Simulation summary

rev-vdW-DF2 run on elementary step WBr4* + * → WBr3* + Br* on W(110) (remark: the barrier may be too low, as DFT didn't follow the whole path; a reactant or product has no intact minimum) finished: d(W–Br) at the transition state for the bond being cleaved = 3.33 Å, TS imaginary mode frequency with a frozen slab (absolute value) = 73 cm⁻¹, total net Bader charge of the adsorbed species in the TS geometry = -1.41 e, E_ZPE(TS) − E_ZPE(IS) = -0.01 eV